quaternary Heusler AlCoFeTi was studied in r2SCAN meta-GGA, where its calculated band gap Eg equals 0.43 eV.

Within r2SCAN meta-GGA, Zn3CdO4 in Pmn21 is found to have a ΔHf of -1.51 eV per atom.

the (20-25) GaCu3Mg2 surface in R-3m was studied in r2SCAN meta-GGA, where its surface formation energy equals 1.46 J/m2.

Y2Cd5O8 in Immm was studied in r2SCAN meta-GGA, where its ρ_calc equals 6.84 g/cm3, its decomposition energy (negative if stable) equals 134 meV atom⁻¹ and its cohesive energy of the solid equals 4.41 eV per atom.